Computed values

Sb on the Ge site in Ge1 Pb1 (F-43m) (substituted fraction x = 1/16) was studied in GGA-PBE, where its average DOS within approximately ±0.4 eV of the Fermi level equals 0.207 states/eV per atom.